According to LAK on r2SCAN geometries, a Ga atom (bonded to 5 O at 1.84 to 2.07 Å) in low-density amorphous InGaZnO4 (4.75 g/cm³) (non-defective cell, melt-quench realization 5) (remark: such values missed their lab check; a learned potential made the glass) has a NQCC C_Q for Ga-71 of -9.8 MHz.